DFT results

Calculations on the RhAu8 (110) surface (I4/mmm) (12.1 Å thick) with HSE06 hybrid DFT yield a D(E) averaged from about 0.2 eV below to about 0.2 eV above EF of 0.309 states/eV per atom. Calculations on the Au7In6Sb2 (10-10) surface (P-3m1) (7.9 Å thick) with DFT (PBEsol) yield a D(E) averaged from about 0.2 eV below to about 0.2 eV above EF of 0.309 states/eV per atom. Calculations on the BaPdP (11-20) surface (P63/mmc) (4.2 Å thick) with DFT (PBEsol) yield a D(E) averaged from about 0.2 eV below to about 0.2 eV above EF of 1.048 states/eV per atom. Calculations on the Pt6Ni5P (010) surface (Immm) (10.4 Å thick) with HSE06 hybrid DFT yield a D(E) averaged from about 0.2 eV below to about 0.2 eV above EF of 0.276 states/eV per atom, a spin polarization ratio near the Fermi energy of 8.98 % and a highest spin magnetic moment among all atomic sites of 1.487 μ_B. With r2SCAN meta-GGA, we obtain for the (110) surface of ZrCoNiSn (F-43m) (6.6 Å film) a D(E) averaged from about 0.2 eV below to about 0.2 eV above EF of 0.776 states/eV per atom. Calculations on ErCuPb (P63mc) with HISS yield a D(E) averaged from about 0.2 eV below to about 0.2 eV above EF of 0.109 states/eV per atom, a spin polarization ratio near the Fermi energy of 16.83 % and a highest spin magnetic moment among all atomic sites of 3.028 μ_B. Calculations on tetragonal Heusler FeRh2Sn with DFT-LDA yield a D(E) averaged from about 0.2 eV below to about 0.2 eV above EF of 0.998 states/eV per atom, an average vF of 2.480 10⁵ m/s, a spin polarization ratio near the Fermi energy of -66.16 % and a highest spin magnetic moment among all atomic sites of 2.938 μ_B. With optB88-vdW, we obtain for the LaZr2Ir2 (100) surface (I4/mmm) (6.8 Å thick) a D(E) averaged from about 0.2 eV below to about 0.2 eV above EF of 1.204 states/eV per atom. Calculations on the Zr3Pt2PdZn3 (10-10) surface (P-62m) (18.6 Å thick) with SOGGA yield a D(E) averaged from about 0.2 eV below to about 0.2 eV above EF of 0.676 states/eV per atom. With WC, we obtain for the Mg5Zr4 (110) surface (I4/mmm) (13.9 Å thick) a D(E) averaged from about 0.2 eV below to about 0.2 eV above EF of 1.227 states/eV per atom. Calculations on the In3PSb2 (11-20) surface (P-3m1) (6.0 Å thick) with HISS yield a D(E) averaged from about 0.2 eV below to about 0.2 eV above EF of 0.375 states/eV per atom. Calculations on the Sc6PtSe5 (010) surface (C2/m) (17.2 Å thick) with r2SCAN meta-GGA yield a D(E) averaged from about 0.2 eV below to about 0.2 eV above EF of 0.302 states/eV per atom. With mBEEF, we obtain for the Bi3SeS3 (010) surface (P21/m) (9.6 Å thick) a D(E) averaged from about 0.2 eV below to about 0.2 eV above EF of 0.189 states/eV per atom. With N12, we obtain for a film with its surfaces parallel to the (110) planes of Sc4RhGa3 (thickness ≈ 9 Å, Sn substituted for the outermost Ga) a D(E) averaged from about 0.2 eV below to about 0.2 eV above EF of 0.870 states/eV per atom. With DFT (PBEsol), we obtain for Cd4HgO5 (I4/m) a D(E) averaged from about 0.2 eV below to about 0.2 eV above EF of 0.172 states/eV per atom. With HISS, we obtain for the Heusler ScPd2In (110) surface (Fm-3m) (6.9 Å thick) a D(E) averaged from about 0.2 eV below to about 0.2 eV above EF of 0.450 states/eV per atom.